monoclinic TiS3 (space group P2_1/m), point defect Co_Ti, 12.5% Co substitution by HISS -> net spin moment of the cell 1 μB